r2SCAN gives BiRh3O6 (No. 65) (absolute temperature 600 K) a cutoff frequency for 50% of the phonon heat transport in 100 nm grains of 116 cm-1 and a cutoff frequency for 90% of the phonon heat transport in 100 nm grains of 288 cm-1. r2SCAN gives Li6TeO6 (R-3) (at 300 K) a cutoff frequency for 50% of the phonon heat transport in 100 nm grains of 79 cm-1 and a cutoff frequency for 90% of the phonon heat transport in 100 nm grains of 332 cm-1.